DFT results

## Ta₂WMoN₄ (P2/m, #10), Bi atom occupying a Ta lattice site (BiTa) (site 2 of 2), 1 in 8
hybrid DFT (HSE06) results
energy of substitution: 7.55 eV

## Li₂NbO₃(010) surface (C2/m, #12), 8.8 Å film
DFT (PBEsol) results
CBM depth below vacuum: 3.05 eV

## HfSnO₄, (001) thin film, about 10 Å thick (on the ordered crystal's own axes), with S for the outermost O
HSEsol results
theoretical minimum direct band gap: 1.928 eV

## Ti₅MnRh₄(110) surface (P4/mmm, #123), 8.4 Å film
DFT (r2SCAN) results
surface energy: 2.22 J/m2

## KNaTaNbO₆ (Pmmm, #47)
SevenNet-0 (machine-learned potential) results
remark: doubtful: the cell and its end members may not have kept one structure
mixing enthalpy with respect to P4/mmm KNaNb₂O₆ and P4/mmm KNaTa₂O₆: 0.872 meV atom⁻¹

## Mn₃Si₄(001) surface (I4/mmm, #139), 9.2 Å film
DFT (r2SCAN) results
electron work function: 4.04 eV

## GeSeTe (C2/m, #12), two-dimensional crystal, 2 layers
r²SCAN+D3(BJ)+SOC results
density of electronic states g(E) within roughly 0.2 eV on either side of the Fermi level: 0.424 states/eV per atom

## InRhO3 (Pnma), (100) surface, 8.1 Å film
DFT (r2SCAN) results
ionization potential: 5.30 eV

## HfPtPd₂(001) surface (Cmcm, #63), 6.9 Å film
PET-MAD-S 1.6 (machine-learned potential) results
surface energy: 1.86 J/m2

## sodium iodate (NaIO₃) (Pnma, #62), (100) surface plane, 12.8 Å film
HSEsol results
ionization potential: 7.95 eV

## NiSbAs (Pmn2₁, #31)
WC results
density of electronic states g(E) within roughly 0.2 eV on either side of the Fermi level: 0.419 states/eV per atom

## CoAg4Al3 (Pmm2), Fe substituting for Co, 1 in 4
DFT (PBEsol) results
unit-cell parameter a: 2.929 Å
lattice constant b: 7.199 Å
c: 5.780 Å
average distance from the dopant site to its 4 nearest neighbors: 2.551 Å
ΔV_atom/V_atom: 0.459 %

## Mg₃S₂Se(100) surface (Immm, #71), 3.7 Å film
DFT (PBEsol) results
CBM depth below vacuum: 3.42 eV

## Ra₂TeF₂(100) surface (I4/mmm, #139), 4.4 Å film
r²SCAN+D3(BJ)-ATM results
theoretical band gap: 2.13 eV

## Mo₂RuTe₄(010) surface (P1̄, #2), 13.9 Å film
DFT (r2SCAN) results
average nearest-neighbor distance ⟨dNN⟩: 2.666 Å
film thickness (nucleus to nucleus): 12.51 Å
minimum nearest-neighbour distance: 2.603 Å

## HfNi₂B₂ (I4/mmm, #139), neutral Ni vacancy defect (VNi), 25-atom cell
r²SCAN+rVV10 results
density of electronic states g(E) within roughly 0.4 eV on either side of the Fermi level: 0.509 states/eV per atom

## Zr₂Rh₂Ag (P4/mbm, #127), Ti atom occupying a Zr lattice site (TiZr), 1 in 12
DFT (PBEsol) results
density of electronic states g(E) within roughly 0.4 eV on either side of the Fermi level: 0.702 states/eV per atom

## In₄Ga₂AsSb₅ (P3m1, #156), neutral Sb-on-In antisite defect (SbIn) (site 1 of 4), 36-atom cell, from the pure elements
r²SCAN+rVV10 results
remark: doubtful
formation enthalpy: 1.63 eV

## Sb2S2Se (R3m), As substituting for Se, 1 in 7
optB88-vdW results
remark: doubtful: it includes the strain energy of another functional's geometry
energy of substitution: 1.21 eV

## IrSbAs, (001) thin film, about 9 Å thick (on the ordered crystal's own axes)
mBEEF results
electron work function: 4.91 eV

## RhAg₂In (P4/mmm, #123), neutral In-on-Rh antisite defect (InRh), 32-atom cell, from the pure elements
DFT (r2SCAN) results
formation enthalpy: 1.59 eV

## Cr₂₃C₆ (Fm3̄m, #225), N atom occupying a C lattice site (NC), 1 in 6
DFT (PBEsol) results
density of electronic states g(E) within roughly 0.4 eV on either side of the Fermi level: 0.848 states/eV per atom

## AuBiTe (P2₁3, #198)
hybrid DFT (HSE06) results
remark: doubtful: it includes the strain energy of another functional's geometry
E_form: -0.07 eV per atom

## MgIrGe(001) surface (P4/nmm, #129), 12.3 Å film
HSE03 results
density of electronic states g(E) within roughly 0.2 eV on either side of the Fermi level: 0.387 states/eV per atom